Calculations on the reaction [RuCl2(CO)3]2(g) + 5/3 Si3H8(g) → Ru2Si3(s) + 2 SiCl2(g) + 6 CO(g) + 20/3 H2(g) with optB88-vdW//rev-vdW-DF2 (remark: this method missed its lab check, putting depositions too far uphill) yield a reaction energy (electronic) of 2.59 eV, a thermodynamic driving force as ΔG of reaction at 200 °C, each gas at 1 bar of -5.49 eV, a thermodynamic driving force as ΔG of reaction at 300 °C, each gas at 1 bar of -7.01 eV and a thermodynamic driving force as ΔG of reaction at 400 °C, each gas at 1 bar of -8.52 eV.

With RPBE//rev-vdW-DF2, we obtain for the reaction Ir(CH2CHCH2)(CO)3(g) → Ir(s) + CH2CCH2(g) + 3 CO(g) + 1/2 H2(g) (remark: this method missed its lab check, putting depositions too far uphill) a reaction energy (electronic) of 3.07 eV, a thermodynamic driving force as ΔG of reaction at 200 °C, each gas at 1 bar of 0.38 eV, a thermodynamic driving force as ΔG of reaction at 300 °C, each gas at 1 bar of -0.12 eV and a thermodynamic driving force as ΔG of reaction at 400 °C, each gas at 1 bar of -0.60 eV.

With RPBE//rev-vdW-DF2, we obtain for the reaction Ru(CH2CHCHCH2)(PhEt)(g) + 12 HCOOH(g) → Ru(s) + 24 CO(g) + 20 H2(g) (PhEt: ethylbenzene) (remark: this method missed its lab check, putting depositions too far uphill) a reaction energy (electronic) of 24.99 eV, a thermodynamic driving force as ΔG of reaction at 200 °C, each gas at 1 bar of -0.73 eV, a thermodynamic driving force as ΔG of reaction at 300 °C, each gas at 1 bar of -5.01 eV and a thermodynamic driving force as ΔG of reaction at 400 °C, each gas at 1 bar of -9.32 eV.

Calculations on the 1:2:2 reaction of gaseous Ni(PF₃)₄, SiHCl₃ and H₂ yielding one formula unit of solid NiSi₂ plus 4 PF₃(g) and 6 HCl(g) with rev-vdW-DF2 (remark: this method missed its lab check, putting depositions too far uphill) yield a reaction energy (electronic) of 5.31 eV, a thermodynamic driving force as ΔG of reaction at 200 °C, each gas at 1 bar of 1.47 eV, a thermodynamic driving force as ΔG of reaction at 300 °C, each gas at 1 bar of 0.73 eV and a thermodynamic driving force as ΔG of reaction at 400 °C, each gas at 1 bar of 0.01 eV.

With RPBE//rev-vdW-DF2, we obtain for the reaction MoH2(EtCp)2(g) + 2 (CH3)2NNH2(g) → Mo(s) + 2 CH3NCH2(g) + 6 C2H4(g) + 2 HCN(g) (remark: this method missed its lab check, putting depositions too far uphill) a reaction energy (electronic) of 3.63 eV, a thermodynamic driving force as ΔG of reaction at 200 °C, each gas at 1 bar of -2.70 eV, a thermodynamic driving force as ΔG of reaction at 300 °C, each gas at 1 bar of -3.90 eV and a thermodynamic driving force as ΔG of reaction at 400 °C, each gas at 1 bar of -5.08 eV.

Calculations on the reaction Ir(acac)3(g) + AlCl3(g) + 12 H2(g) → IrAl(s) + 15/2 C2H4(g) + 3 HCl(g) + 6 H2O(g) (acac: acetylacetonate) with RPBE//rev-vdW-DF2 (remark: this method missed its lab check, putting depositions too far uphill) yield a reaction energy (electronic) of -0.97 eV, a thermodynamic driving force as ΔG of reaction at 200 °C, each gas at 1 bar of -3.13 eV, a thermodynamic driving force as ΔG of reaction at 300 °C, each gas at 1 bar of -3.83 eV and a thermodynamic driving force as ΔG of reaction at 400 °C, each gas at 1 bar of -4.49 eV.

Calculations on the reaction 3 Al(N(CH3)2)3(g) + Ni(CH2CHCH2)Cp(g) → NiAl3(s) + 17/5 CpH(g) + 9 HCN(g) + 173/10 H2(g) with rev-vdW-DF2 (remark: this method missed its lab check, putting depositions too far uphill) yield a reaction energy (electronic) of 22.90 eV, a thermodynamic driving force as ΔG of reaction at 200 °C, each gas at 1 bar of 1.78 eV, a thermodynamic driving force as ΔG of reaction at 300 °C, each gas at 1 bar of -1.72 eV and a thermodynamic driving force as ΔG of reaction at 400 °C, each gas at 1 bar of -5.24 eV.

Calculations on the reaction Ti(CH3CH(CH3)O)4(g) + 3/2 [AlCl3]2(g) + 5/2 H2(g) → Al3Ti(s) + 4 CH3C(CH3)O(g) + 9 HCl(g) with RPBE//rev-vdW-DF2 (remark: this method missed its lab check, putting depositions too far uphill) yield a reaction energy (electronic) of 14.44 eV, a thermodynamic driving force as ΔG of reaction at 200 °C, each gas at 1 bar of 7.84 eV, a thermodynamic driving force as ΔG of reaction at 300 °C, each gas at 1 bar of 6.62 eV and a thermodynamic driving force as ΔG of reaction at 400 °C, each gas at 1 bar of 5.41 eV.